Simulation summary

r2SCAN+rVV10 gives a neutral vacancy on the cobalt sublattice (V$_{\mathrm{Co}}$) in BaCoF$_6$ (R$\bar{3}$m, rhombohedral) (32 atoms per supercell, pure elements as reference) (remark: doubtful: it includes the strain energy of another functional's geometry) a ΔE$_f$ of 11.46 eV.
HSE gives a neutral O vacancy in LaZnSbO (R-3m) (32-atom cell, from the pure elements) (remark: doubtful: it includes the strain energy of another functional's geometry) a ΔE$_f$ of 6.10 eV.
r2SCAN+SOC gives a neutral sulfur interstitial (S$_{\mathrm{i}}$) in Cd$_5$HgS$_3$Se$_3$ (Cm, monoclinic) (36 atoms per supercell, pure elements as reference) (remark: doubtful: it includes the strain energy of another functional's geometry) a ΔE$_f$ of 1.10 eV.
r2SCAN+D3(BJ) gives a neutral vacancy on the indium sublattice (V$_{\mathrm{In}}$) (site 2 of 2) in In$_2$Ga$_2$S$_3$Se (R3m, rhombohedral) (32 atoms per supercell, pure elements as reference) a ΔE$_f$ of 3.09 eV.